DFT results

V_Si + 2 H near the SiO2/Si0.75Ge0.25(001) interface, Si0.75Ge0.25 strained to the Si lattice, 3.5 Å deep in Si0.75Ge0.25, measured from interface 1
functional: DFT-HSE06
remark: one site in one model; a nearby site is lower; a lower state of another sort isn't counted; not checked against measurements
binding energy (positive if bound) relative to 2 separate atoms of interstitial H 8.3 Å into the Si0.75Ge0.25 (Fermi level at the CBM of Si0.75Ge0.25): 3.42 eV